First-principles data

aqueous [Zr(OH)5(H2O)]⁻, distorted octahedral, singlet
functional: B3LYP-D4/C-PCM with no outer waters
length of the shortest Zr–OH bond: 2.047 Å
length of the longest zirconium–hydroxide bond: 2.099 Å
zirconium–water bond length: 2.427 Å